First-principles data

w-AlN with 6.25% O on the anion sublattice and 2.08% compensating vacancies on the cation sublattice, (0001) film at -1% biaxial strain, Al47N45O3 cell, lowest unconstrained path found for polarization reversal in 48 formula units | LDA (remark: not checked against measurements) | polarization switching barrier: 89.5 meV per formula unit
cation-codoped polar orthorhombic HfO₂ containing Ba (6.25% of cation sites) and W (6.25% of cation sites), σ = 0, Hf₂₈Ba₂W₂O₆₄ SQS (one configuration), lowest path found for P reversal of 32 f.u., no constraint on the path | r2SCAN (remark: not checked against measurements; the path passes a structure below both polar states; the saddle is unconfirmed) | polarization switching barrier: 2.8 meV per formula unit
Pca21 HfO₂ with N replacing 1.56% of the anions and F replacing 1.56% of the anions, stress-free Hf₃₂O₆₂NF supercell, lowest-barrier unconstrained polarization reversal pathway found in 32 f.u. | r2SCAN+rVV10 (remark: not checked against measurements) | polarization switching barrier: 58.9 meV per formula unit
Pca21 HfO₂ with S replacing 6.25% of the anions, Hf₃₂O₆₀S₄ cell at zero stress, coherent polarization reversal via the tetragonal structure | PBEsol (remark: not checked against measurements; the tetragonal structure is distorted) | polarization switching barrier: 116.9 meV per formula unit | energy of the polarization-reversed state with respect to the starting state, for a fixed dopant arrangement: 0.0 meV per formula unit | Ps along c (ΔP/2): 63.7 μC/cm²
cation-codoped polar orthorhombic Hf₀.₅Zr₀.₅O₂ containing Sr (6.25% of cation sites) and Nb (12.5% of cation sites), stress-free, single Hf₁₃Zr₁₃Nb₄Sr₂O₆₄ special quasirandom structure, collective polarization reversal through the Pbcm intermediate with oxygen crossing the cation planes | HSE06 on r2SCAN+rVV10 geometries (remark: not checked against measurements) | polarization switching barrier: 149.7 meV per formula unit
polar orthorhombic (Pca21) HfO₂ with La on 6.25% of the cation sites and compensating vacancies on 1.56% of the O sites, (111)-oriented film at 0% epitaxial strain, biaxial, one Hf₃₀La₂O₆₃ special quasirandom structure, uniform switching in which polar layers become spacers and vice versa | r2SCAN+rVV10 (remark: not checked against measurements; another path to the same state is lower) | polarization switching barrier: 81.1 meV per formula unit
wurtzite AlN with Zn on 12.5% of the cation sites and Ge on 12.5% of the cation sites, stress-free, one quasi-random Al36Zn6Ge6N48 cell, lowest unconstrained path found for polarization reversal in 48 formula units | PBEsol (remark: not checked against measurements) | polarization switching barrier: 86.4 meV per formula unit
polar orthorhombic (Pca21) HfO₂ with Sc on 6.25% of the cation sites and compensating vacancies on 1.56% of the O sites, (111) thin film, -3% epitaxial strain, one Hf₃₀Sc₂O₆₃ SQS supercell, lowest unconstrained path found for ferroelectric switching of 32 f.u. | HSE06 on r2SCAN+rVV10 geometries (remark: not checked against measurements; the path passes a structure below both polar states) | polarization switching barrier: 14.1 meV per formula unit
polar orthorhombic (Pca21) HfO₂ with Ba on 6.25% of the cation sites and compensating vacancies on 3.12% of the O sites, (001) thin film, -2% epitaxial strain, one Hf₃₀Ba₂O₆₂ SQS supercell, lowest unconstrained path found for ferroelectric switching of 32 f.u. | LDA (remark: not checked against measurements; the path passes a structure below both polar states) | polarization switching barrier: 13.9 meV per formula unit
La- and Cl-doped o-ZrO₂ (Pca2₁), La on 3.12% of cation sites and Cl on 1.56% of anion sites, σ = 0, Zr₃₁LaO₆₃Cl SQS (one configuration), lowest path found for P reversal of 32 f.u., no constraint on the path | r2SCAN+rVV10 (remark: not checked against measurements; the saddle is unconfirmed) | polarization switching barrier: 49.0 meV per formula unit